With dielectric-dependent range-separated hybrid r2SCAN, we obtain for O_Se in free-standing monolayer 1T-ZrSe<sub>2</sub> a thermodynamically stable charge state with the Fermi level at mid-gap of 0.00 e and a q of the only stable charge state of 0.00 e.